An iron substitutional on yttrium (Fe_Y) in cubic Y₂O₃ (charge -1, spin 2, on the Y site with 6 O at a mean 2.28 Å, about Ci symmetry) was studied in DD-PBE0 on HSE06 geometries, where its total spin population on the Fe atoms equals 3.77 electrons, its total spin population on the O atoms equals 0.22 electrons and its total spin population on the Y atoms equals 0.01 electrons. Within PBEsol on HSE06 geometries, an iron substitutional on gallium complexed with a zinc substitutional on gallium (Fe_Ga–Zn_Ga) in wurtzite GaN (charge state -1, total spin 5/2, point group approx. Cs) is found to have a total spin population on the Fe atoms of 3.81 electrons, a total spin population on the Ga atoms of 0.17 electrons, a total spin population on the N atoms of 0.99 electrons and a total spin population on the Zn atoms of 0.02 electrons.